| compound | system | theory | remark | band position (harmonic approximation) [cm-1] | harmonic frequency with H replaced by D [cm-1] |
|---|---|---|---|---|---|
| amorphous SiO2 with 4.1 OH per nm² | band of the O-H stretch of weakly hydrogen-bonded OH bonded to Hf and Si (one mode per cell) at the reacting site after the step O-H* + O-Hf(OH)3* → (O)2Hf(OH)2* + H2O (earlier: HfCl4 binds at O-H and loses Cl as HCl, then H2O replaces the grafted group's Cl with OH, releasing HCl (three times)), 1.5 nm² cell | r2SCAN+rVV10 | such values missed their lab check in r2SCAN+rVV10; one small patch, and a learned potential made the glass; the product may have lower forms | 3694 | 2688 |